We ran r2SCAN+rVV10 on the band of the Hf-N stretch of NH2 bonded to Hf and N (one mode per cell) at the reacting site after the step O-HfCl3* + N2H4 → O-HfCl2(NHNH2)* + HCl (earlier: HfCl4 binds at O-H and loses Cl as HCl) on α-cristobalite SiO2(101) with 4.9 single silanols per nm² (1.6 nm² cell) (remark: not checked against measurements; the product may have lower forms; less sure, as it couples to atoms that were held) and found that its out-of-plane IR intensity per cell is 14 km/mol.
When the band of the antisymmetric Ti-Cl stretch of Cl bonded to Ru and Ti (one mode per cell) at the reacting site after the step TiCl4 → TiCl3* + Cl* on adsorbate-free Ru(0001) (1.0 nm² per periodic cell) is calculated with rev-vdW-DF2 (remark: not checked against measurements; the product may have lower forms), the out-of-plane IR intensity per cell is 0.0 km/mol.
We ran GGA-PBEsol on the band of the N-H stretch of hydrogen-bonded NH2 bonded to Hf and Si (the lower in wavenumber of 2 such; one mode per cell) at the reacting site before the step N-HfCl2(NH2)* + NH3 → N-HfCl(NH2)2* + HCl (earlier: HfCl4 binds at N-H and loses Cl as HCl, then NH3 replaces the grafted group's Cl with NH2, releasing HCl) on β-Si3N4(0001) with 6.0 NH2 and 6.0 NH per nm² (1.5 nm² cell) (remark: not checked against measurements) and found that its out-of-plane IR intensity per cell is 17 km/mol.
We ran GGA-PBEsol on the band of the bend of SiH bonded to Ge and two Si (2 modes per cell) at the reacting site after the step B2H6(g) → BH3* + BH3(g) (at two bonded surface atoms (bare Ge and bare Ge)) on H/Si(110) (H-capped everywhere but the reacting site) (1.3 nm² per periodic cell) (remark: not checked against measurements; the product may have lower forms) and found that its out-of-plane IR intensity per cell is 0.8 km/mol.
When the band of the bend of OH bonded to three La (mixed with the antisymmetric La-O stretch of OH bonded to three La; the 5th highest in wavenumber of 6 such; 6 modes per cell) on hydroxylated hexagonal La2O3(0001) surface with 10.0 OH/nm² (1.2 nm² per periodic cell) is calculated with GGA-PBEsol (remark: not checked against measurements; one of several forms of this termination), the out-of-plane IR intensity per cell is 21 km/mol.
We ran GGA-PBEsol on the band of the symmetric N-H stretch of NH2 bonded to Hf (2 modes per cell) at the reacting site after the step N-H* + N-Hf(NH2)3* → (N)2Hf(NH2)2* + NH3 (earlier: HfCl4 binds at N-H and loses Cl as HCl, then NH3 replaces the grafted group's Cl with NH2, releasing HCl (three times)) on AlN(10-10) slab with a single H adsorbed on every top-layer N and a single NH2 on every top-layer Al (0.9 nm² per periodic cell) (remark: not checked against measurements; the product may have lower forms) and found that its out-of-plane IR intensity per cell is 0.0 km/mol.
We ran GGA-PBEsol on the band of the rock of SiH3 bonded to O (2 modes per cell) at the reacting site before the step O-H* + O-SiH3* → (O)2SiH2* + H2 (earlier: SiH3(NiPr2) binds at O-H and loses NiPr2 as HNiPr2) on a-InGaZnO4 surface at a coverage of 6.9 OH/nm² (1.2 nm² per periodic cell) (remark: not checked against measurements; one small patch, and a learned potential made the glass) and found that its out-of-plane IR intensity per cell is 29 km/mol.
We ran GGA-PBEsol on the band of the O-H stretch of hydrogen-bonded OH bonded to two Hf (the lower in wavenumber of 2 such; one mode per cell) at the reacting site before the step O-H* + O-HfCl3* → (O)2HfCl2* + HCl (earlier: HfCl4 binds at O-H and loses Cl as HCl; one surface proton had also moved) on hydroxylated monoclinic HfO2(001), with 7.6 bridging OH per nm² (1.1 nm² cell) (remark: not checked against measurements) and found that its out-of-plane IR intensity per cell is 0.8 km/mol.
We ran GGA-PBEsol on the band of the torsion of CH3 bonded to three Mo (one mode per cell) at the reacting site after the step InMe3 → InMe2* + Me* on bare Mo(110) (1.1 nm² cell) (remark: not checked against measurements; the product may have lower forms) and found that its out-of-plane IR intensity per cell is 0.1 km/mol.
When the band of the bend of OH bonded to two Al (the 2nd highest in wavenumber of 3 such; 2 modes per cell) at the reacting site before the step O-H* + Si(nPr)Cl3 → O-Si(nPr)Cl2* + HCl on hydroxylated α-Al2O3(0001), with 15.3 bridging OH per nm² (1.4 nm² cell) is calculated with r2SCAN+rVV10 (remark: not checked against measurements; less sure, as it couples to atoms that were held), the out-of-plane IR intensity per cell is 4.8 km/mol.
We ran GGA-PBEsol on the band of the bend of SiH bonded to three Ir (the lower in wavenumber of 2 such; one mode per cell) at the reacting site after the step SiH3* → SiH2* + H* (earlier: SiH4 dissociates at its bond to H) on adsorbate-free Ir(111) (1.0 nm² per periodic cell) (remark: not checked against measurements; one H had left the Si atom beforehand, which the equation doesn't show; the product may have lower forms) and found that its out-of-plane IR intensity per cell is 0.0 km/mol.
When the band of the rock of BH2 bonded to two Ge (mixed with the bend of GeH bonded to B and two Ge; one mode per cell) at the reacting site after the step BH3(g) → BH2* + H* (at the two atoms of one dimer (bare Ge and bare Ge)) on Ge(001)-2×1 surface without adsorbates (2.6 nm² per periodic cell) is calculated with r2SCAN+rVV10 (remark: not checked against measurements; other bonds also changed, which the equation doesn't show; the product may have lower forms), the out-of-plane IR intensity per cell is 0.0 km/mol.